Compound & Space group & Theory & net spin moment [μB/atom] \\
\hline
Ba$_{2}$GdInSe$_{5}$ & Cmc2$_{1}$ & r²SCAN & 0.78 \\
B2 CoAl & Pm$\bar{3}$m & BLYP & 0.00 \\
Th7Rh3 & P63mc & rVV10 & 0.00 \\
Th$_{2}$S$_{3}$ & Pnma & r²SCAN0 & 0.00 \\